Task: estimate the r2SCAN ΔSCF on r2SCAN+rVV10 geometries result for an N atom (in a molecule with no bond to the surface; bonded to H and 2 C; donating an H bond to O) of intact adsorbed pyrrole on α-cristobalite SiO2(101) with 4.9 single silanols per nm² (coverage 0.61 per nm²) (remark: its lab check passed, but had no case like this).
Answer: N 1s core-electron binding energy (CEBE) from the adsorbate-free substrate's vacuum level on a scale anchored to one measured line 405.70 eV

Task: estimate the PBEsol ΔSCF on r2SCAN+rVV10 geometries result for a surface N atom (bonded to 2 H and Si, and to Hf of the adsorbate; donating an H bond to N; level with the adsorbate-free surface's top heavy atom) beside intact adsorbed Hf(OMe)4 on β-Si$_{3}$N$_{4}$(0001) surface with 6.0 NH$_{2}$ and 6.0 NH groups per nm² (coverage 0.67 per nm²) (remark: its lab check passed, but had no case like this).
Answer: N 1s core-electron binding energy (CEBE) from the adsorbate-free substrate's vacuum level on a scale anchored to one measured line 402.43 eV and XPS chemical shift of N 1s from the substrate component 1.88 eV